Computed values

According to r2SCAN on r2SCAN+rVV10 geometries, a substrate-free HfO$_{2}$ film 5 cation layers thick, cut parallel to the (111) plane of the monoclinic P21/c crystal (1 H$_{2}$O adsorbed on each surface per 49 Å² cell) (remark: not checked against measurements) has an energy relative to the bulk monoclinic (P21/c) phase and free H2O at 0 K of 275.6 meV per cation.